DFT results

Mo on Ti's site in amorphous Ti42Si8N50 (mean over sites) was studied in PBEsol on r2SCAN geometries (remark: not checked against measurements; a learned potential made the glass; sites were chosen for an easy hop of the host's atom), where its defect-pair binding energy with a neighbouring V_Ti (positive: attractive, negative: repulsive) equals 0.14 eV and its barrier to jump into a neighbouring Ti vacancy equals 1.63 eV. CH2NCHC(CH2)O adsorbed on Cu(111) was studied in rev-vdW-DF2, where its closest C(ads)–Cu(surf) contact equals 2.10 Å, its closest N(ads)–Cu(surf) contact equals 2.08 Å, its closest O(ads)–Cu(surf) contact equals 1.97 Å, its d_max(C-N) within the adsorbate equals 1.37 Å, its longest C–C bond in the adsorbed species equals 1.47 Å and its C–O bond distance in the adsorbate equals 1.29 Å. brookite TiO₂:Ce (4 Ce_Ti in 8 f.u.) (1 SQS cell, stress = 0) was studied in HSE06 on r2SCAN+rVV10 geometries (remark: the same calculation in r2SCAN+rVV10 missed its lab check; the rutile cell is partly reconstructed; the brookite cell is partly reconstructed; these methods wrongly put other TiO2 phases below rutile; the brookite cell's phonons weren't tested), where its total energy referenced to the rutile polymorph equals -115.1 meV per formula unit. Within PBEsol, GaLa₃Br₃ (#221) (relaxed using the r2SCAN functional) (remark: without dispersion, so weakly bound layers or chains may lie too far apart) is found to have a specific Sharvin conductance, (001) plane of 0.156 ×10¹⁵ S/m², a specific Sharvin conductance, (110) plane of 0.155 ×10¹⁵ S/m² and a specific Sharvin conductance, (111) plane of 0.156 ×10¹⁵ S/m². the gas-phase reaction Si(SiH3)(OMe)3 → Si(OMe)3 + SiH3 was studied in PBE0-D3(BJ), where its bond dissociation enthalpy (BDE) at 298 K equals 322.9 kJ/mol and its reaction entropy at a temperature of 298 K and a pressure of 1 bar equals 157 J/(mol K). The reaction SiH4 → SiH3* + H* (opening one of the surface's Si-Si bonds) on H-passivated Si(100)-2×1 with each dimer atom bonded to one H (surface cell area 1.18 nm²) was studied in ωB97M-V//r2SCAN+rVV10 (remark: r2SCAN+rVV10 missed its lab check on barriers), where its transition-state energy relative to the adsorbed state equals 2.48 eV and its ΔE‡ relative to the separated reactants equals 2.21 eV. Within r2SCAN, an O atom (bonded to 1 In and 3 Zn; 3.62 Å from the defect) at an O vacancy (charge +2; the missing O was bonded to 2 In and 1 Ga; nearest metals In at 2.2 Å, Ga at 2.5 Å, In at 2.5 Å, Zn at 3.4 Å and In at 3.9 Å) in non-crystalline In–Ga–Zn oxide with [In]:[Ga]:[Zn] = 1:1:2 (remark: such values missed their lab check; a learned potential made the glass; includes a lasting rearrangement of the glass) is found to have a nuclear quadrupole coupling constant C_Q of ¹⁷O of 0.84 MHz and an EFG asymmetry parameter η of 0.55. the gas-phase reaction AlHEt2 → AlHEt + Et was studied in ωB97M-V//PBE0-D3(BJ) (remark: not checked against measurements), where its bond dissociation enthalpy (BDE) at 298 K equals 327.9 kJ/mol, its reaction Gibbs free energy at 298 K and 1 bar equals 274 kJ/mol, its reaction Gibbs free energy at 500 K and 1 bar equals 235 kJ/mol and its reaction Gibbs free energy at 700 K and 1 bar equals 196 kJ/mol. SrHfO₃ (perovskite, 8 f.u.) with Sc-for-Hf substitution (×2) and O vacancy (×1) (unstressed, most stable arrangement identified, Pm space group, pseudo-cubic notation with a ≤ b ≤ c) was studied in PBEsol (remark: not checked against measurements), where its unit-cell dimension a equals 4.060 Å, its b-axis length equals 4.065 Å, its unit-cell edge length c equals 4.072 Å, its unit-cell volume per formula unit (V/Z) equals 67.19 Å3, its mean octahedron–anion–octahedron bond angle equals 156.8 ° and its largest cell-angle deviation Δθ_max from 90° equals 0.3 °. Within r2SCAN-D4//ωB97X-D3(BJ), the gas-phase ion-pair dissociation e⁻ + CF₃OO → CF₃O⁻ + O⁺ + e⁻ (parent molecule: trifluoromethylperoxyl radical) (remark: not checked against measurements) is found to have a thermochemical reaction threshold ΔE(0 K) of 12.02 eV. The As_O defect in cubic yttrium oxide was studied in r2SCAN with HSE06 band edges (remark: an unsure finite-size correction; the host's gap may be too narrow; this method missed its lab check), where its transition level ε(+3/+5) measured from the VBM equals 1.82 eV, its transition level ε(+3/+5) measured down from the CBM equals 3.83 eV, its transition level ε(+1/+3) measured from the VBM equals 2.02 eV and its transition level ε(+1/+3) measured down from the CBM equals 3.63 eV. CHF₃ on the bare molybdenum (110) surface (intact molecule, surface coverage 0.89 nm^-2) was studied in rev-vdW-DF2 (remark: the same calculation in r2SCAN+rVV10 missed its lab check), where its energy of adsorption, negative when adsorption is favorable equals -0.17 eV. Within r2SCAN, an extra Cu atom in amorphous SiO₂ with one OH group per six Si (in the 0 charge state, mean over the most stable site of each cell) (remark: not checked against measurements; the glass is a bond-switching model) is found to have an insertion energy relative to bulk Cu of 2.66 eV and a formation energy with μ_Cu set to the energy of an isolated Cu atom of -1.24 eV. Within CCSD(T)//ωB97X-D3(BJ), the gas-phase dissociative ionization e⁻ + InH3(py) → InH2(py)⁺ + H + 2 e⁻ (py: pyridine) (remark: not checked against measurements) is found to have a thermochemical reaction threshold ΔE(0 K) of 8.35 eV. Within ωB97M-V//ωB97X-D3(BJ), the EI fragmentation pathway ZrF + e⁻ → Zr⁺ + F + 2e⁻ (gas phase) (remark: not checked against measurements; a ground state's spin is unsure; an atom's spin-orbit lowering may be too small) is found to have a thermochemical reaction threshold ΔE(0 K) of 12.92 eV. Within r2SCAN, an O atom (bonded to 2 In and 1 Ga; 3.05 Å from the defect) at interstitial H (charge -1; as a hydroxyl; nearest metals Ga at 2.4 Å, In at 2.6 Å, In at 2.7 Å, Zn at 3.3 Å and In at 3.6 Å) in non-crystalline In–Ga–Zn oxide with [In]:[Ga]:[Zn] = 3:1:2 (remark: such values missed their lab check; a learned potential made the glass; it may ionize in a larger cell; metals trap two of the electrons, and in HSE06 such forms are almost never as stable as charge +1) is found to have a nuclear quadrupole coupling constant C_Q of ¹⁷O of 4.51 MHz and an EFG asymmetry parameter η of 0.21.